## 2H-copper gallium oxide (P63/mmc, no. 194), [0001] axis strained uniaxially by -1%
PBEsol results
remark: doubtful
orientationally averaged effective hole mass (harmonic average): 3.198 mₑ

## CsSbTe2 (R3m, no. 160), [0001]–[11-20] shear strain: +1.2%
LDA results
remark: doubtful
orientationally averaged effective hole mass (harmonic average): 1.382 mₑ

## Pb4SnSe2Te3 (R3m, no. 160)
PBEsol results
remark: doubtful: the gap is so narrow that the bands may be inverted
orientationally averaged effective hole mass (harmonic average): 0.110 mₑ

## CsRbAgP (P21/m)
TASK results
orientationally averaged effective hole mass (harmonic average): 1.975 mₑ

## ordered Si0.3Ge0.7 (I-4m2, no. 119)
r2SCAN results
orientationally averaged effective hole mass (harmonic average): 0.126 mₑ

## Ir2As3N (P21, no. 4)
BLYP results
remark: doubtful
orientationally averaged effective hole mass (harmonic average): 0.263 mₑ

## BiCrCl6 (C2, no. 5)
r²SCAN+rVV10 results
remark: doubtful
orientationally averaged effective hole mass (harmonic average): 2.543 mₑ

## C6Cl2N2S4 (P21/c, no. 14), biaxially strained by -1.2% in the (001) plane
LDA results
orientationally averaged effective hole mass (harmonic average): 3.333 mₑ

## Ga2SiO5 (Cmcm)
r2SCAN results
orientationally averaged effective hole mass (harmonic average): 1.495 mₑ
median optical transition energy: 12.02 eV

## CH4As2O (P-421m, no. 113), at 3 GPa
rVV10 results
orientationally averaged effective hole mass (harmonic average): 1.236 mₑ

## Ca2AlTaO6 (Fm-3m, no. 225), using the Sr2AlTaO6 cell parameters
WC results
remark: doubtful
orientationally averaged effective hole mass (harmonic average): 1.164 mₑ

## SnGeIn2O5 (P3m1, no. 156)
rev-vdW-DF2 results
remark: doubtful: the gap is so narrow that the bands may be inverted
orientationally averaged effective hole mass (harmonic average): 1.077 mₑ

## Bi4Se7S (Cm), -1.6% uniaxial strain along [010]
r²SCAN+D3(BJ) results
orientationally averaged effective hole mass (harmonic average): 0.260 mₑ
E_strained − E_unstrained: 1.409 meV per atom
uniaxial normal stress (compression negative): -1.000 GPa

## K2CuCoH6 (P-3m1, no. 164)
vdW-DF3-opt1 results
remark: doubtful
orientationally averaged effective hole mass (harmonic average): 1.881 mₑ

## ordered MgSn0.5Si0.5N2 (I-42m, no. 121), at 1.5 GPa
TPSS results
orientationally averaged effective hole mass (harmonic average): 1.355 mₑ

## ordered Hg0.375Cd0.625S0.875Se0.125 (P3m1, no. 156), using the Hg3Zn5S7Se cell parameters
r2SCAN results
orientationally averaged effective hole mass (harmonic average): 0.267 mₑ

## SnHfO4 (Cc, no. 9)
PBEsol results
remark: doubtful
orientationally averaged effective hole mass (harmonic average): 4.428 mₑ

## Zn4ScAlO7 (P63/mmc)
PBEsol results
orientationally averaged effective hole mass (harmonic average): 1.179 mₑ

## C11H20N2O3 (P1, no. 1)
r²SCAN+D4 results
remark: doubtful: the cell isn't fully relaxed
orientationally averaged effective hole mass (harmonic average): 4.086 mₑ

## Zr3TiO8 (P-43m), +2.4% biaxial strain in the (001) plane, other dimensions held
PBEsol results
remark: doubtful
orientationally averaged effective hole mass (harmonic average): 2.712 mₑ

## W2Mo2Se3Te5 (P3m1), -1.5% biaxial strain in the (0001) plane
optB88-vdW results
remark: doubtful
orientationally averaged effective hole mass (harmonic average): 0.742 mₑ

## SrHgGeSe4 (Ama2)
r2SCAN results
orientationally averaged effective hole mass (harmonic average): 0.625 mₑ

## BaGaBO4 (Pnma)
r2SCAN results
remark: doubtful: two programs disagree under PBEsol
orientationally averaged effective hole mass (harmonic average): 2.683 mₑ

## ordered ZnGe0.5Si0.5N2 (I-42m, no. 121)
LDA results
orientationally averaged effective hole mass (harmonic average): 1.173 mₑ